## WSe<sub>2</sub> [P6<sub>3</sub>/mmc]
a model fitted to full electron-phonon transport (PBEsol, on bands fitted to HSE06's, with spin-orbit coupling) results
n-type PF_max (averaged over directions, model fitted to full electron-phonon matrix elements): 47 μW/(cm K²)

## InAl3O6 [R3], carriers: electrons
a model fitted to full electron-phonon transport (PBEsol, on bands fitted to HSE06's) results
n-type PF_max (averaged over directions, model fitted to full electron-phonon matrix elements): 5.3 μW/(cm K²)

## RbPrCdS<sub>3</sub> [P6<sub>3</sub>mc], carriers: electrons
a model fitted to full electron-phonon transport (PBEsol, on bands fitted to HSE06's) results
n-type PF_max (averaged over directions, model fitted to full electron-phonon matrix elements): 2.1 μW/(cm K²)